First-principles data

cation-codoped polar orthorhombic ZrO2 containing Y (6.25% of cation sites) and Nb (6.25% of cation sites), (001) layer strained biaxially by -2%, random alloy modelled by a single Zr28Y2Nb2O64 SQS, no domain walls, long axis as 1 and polarization direction as 3, fluorite taken as the nonpolar reference | r2SCAN (remark: not checked against measurements) | elastic constant C11: 421 GPa | elastic constant C22: 388 GPa | elastic constant C33: 398 GPa | elastic constant C23: 145 GPa | elastic constant C13: 130 GPa | elastic constant C12: 184 GPa
aqueous Hf(OH)3-OSi(OH)3, before any attack on the bond shown by the dash | ωB97M-V/SMD//B3LYP-D4 | WBI(Hf–O_leaving): 0.79 | IAO-derived charge of the hafnium center: 1.90 e | IAO charge on the leaving O: -0.96 e | highest occupied MO energy: -11.060 eV | LUMO energy (may be a diffuse state): 0.476 eV
interstitial oxygen in an m-ZrO2(010) stack contacted on both sides by TiN(001) electrodes, with an O excess of 5.5 nm⁻², electrode side of interface 1, 2.4 Å from the interface, 9.2×10¹³ /cm² | PBEsol (remark: one site in one model; the defect moves or rebonds away from this site; only its sign was checked against measurements) | electron barrier shift (positive for an increase in effective work function): -0.03 eV
OH-terminated m-ZrO2(-111) (4.5 bridging OH nm⁻²), O atom (bonded to H and C; donating an H bond to O) of intact adsorbed acetic acid, areal coverage of 0.75 per square nanometer | r2SCAN ΔSCF on r2SCAN+rVV10 geometries (remark: not checked against measurements; at best metastable, as a reacted form is lower; a bond of the surface opens) | ΔBE(O 1s) vs. O bonded to H and C in AcOH(g): -2.52 eV | initial-state part of the O 1s shift (relative to O bonded to H and C in gaseous AcOH): -0.69 eV | final-state (screening) part of the O 1s shift (relative to O bonded to H and C in gaseous AcOH): -1.83 eV
aqueous complexation reaction [Ce(H2O)8]³⁺ + H3SiO4⁻ = [Ce(H3SiO4)(H2O)7]²⁺ + H2O, ligand, in any protonation state: silicate | ωB97M-V/SMD//B3LYP-D4 with no outer waters (remark: this method missed its lab check; the method's mean absolute error on like measurements is 8.1 log units) | log10 K_assoc at T = 25 °C: 11.4 | standard-state reaction Gibbs free energy (25 °C): -65.1 kJ/mol
the reaction SiHOCH(CH2N(CH3)2)(CH3)* → dmap* + SiH* on Ni(111), dmap: 1-dimethylamino-2-propoxide | harmonic transition-state theory on RPBE//rev-vdW-DF2 | log10 of the forward rate constant in s⁻¹ at 200 °C: 0.6 | log10 of the forward rate constant in s⁻¹ at 300 °C: 2.8 | log10 of the forward rate constant in s⁻¹ at 400 °C: 4.3 | log10 of the reverse rate constant in s⁻¹ at 300 °C, per site at unit coverages: 7.2
Be-doped rock-salt MgO (4 Be replacing Mg in 16 formula units), one special quasirandom structure, stress-free, space group P1, pseudo-cubic axes ordered a ≤ b ≤ c | PBEsol on r2SCAN+rVV10 geometries (remark: not checked against measurements) | average Born effective charge of Be along the a axis: 1.85 e | mean Born effective charge Z*_bb of Be: 1.87 e | mean beryllium Born dynamical charge along c: 1.82 e | average Born effective charge of Mg along the a axis: 1.97 e | mean Born effective charge Z*_bb of Mg: 1.97 e | mean magnesium Born dynamical charge along c: 1.98 e
gaseous CuH2, name: copper dihydride | ωB97M-V//ωB97X-D3(BJ) (remark: not checked against measurements; the double hybrid and the other functionals disagree) | first adiabatic ionization energy (cation relaxes to a rearranged structure): 6.65 eV | electron affinity at the fixed neutral geometry: 1.63 eV | electron affinity (adiabatic): 2.49 eV
GeH4/OH:4H-SiC(0001), with each top-layer Si bonded to a single OH, undissociated, 1.02 molecules/nm² | r2SCAN+rVV10 (remark: not checked against measurements; an idealized termination) | adsorption energy E_ads (negative = exothermic): -0.20 eV
Mo(110), with half a layer of O in threefold hollows (2×1), surface Mo atom (bonded to O and 10 Mo, and to C of the adsorbate; 1.1 Å below the adsorbate-free surface's top heavy atom; one of 2 alike) beside intact adsorbed hexafluorobutadiene, coverage 0.89 per nm² | r2SCAN on r2SCAN+rVV10 geometries (remark: a bond of the surface opens) | ground-state partial charge on Mo from Bader analysis: 0.56 e | Bader charge of Mo with the core hole (hole charge included): 0.11 e
La2RhSi3 in P6/mmm, No. 191, relaxed using the r2SCAN functional | r2SCAN | average Fermi velocity: 4.48 ×10⁵ m/s
Ge, complex of arsenic on a lattice site and an interstitial oxygen atom, at the measured lattice, charge +1, atom: Ge with 1 O at 1.78 Å, 2 Ge at 2.43 to 2.44 Å and 1 As at 2.46 Å, 1.8 Å from the defect | PBEsol ΔSCF on r2SCAN geometries (remark: such values missed their lab check; one k-point can split like atoms by about 0.3 eV; it made Ge-O's shifts about four times too small) | Ge 2p binding energy shift with respect to the pristine bulk: 0.70 eV